compound  functional  remark  result
α-MoB(001) on a cubic InSb(100) substrate, fit 2  r2SCAN+rVV10  this method failed a lab check: work of separation  separation work 1.85 J/m^2
bixbyite-type In2O3(110) covered by Tl(0001)  r2SCAN+rVV10 with HSE06 band edges  -  electron barrier height -0.110 eV
hexagonal K3As(0001) with a tetragonal Bi2O2Se(112) overlayer, fit 2  r2SCAN+rVV10 with HSE06 band edges  -  valence band offset (film relative to the substrate) -0.714 eV; conduction band offset (film relative to the substrate) -0.494 eV
cubic MgS(100) on a cubic Xe(111) substrate  r2SCAN+rVV10  -  separation work 0.185 J/m^2; shortest interatomic distance across the interface 3.66 Å; interface dipole Δ 0.327 eV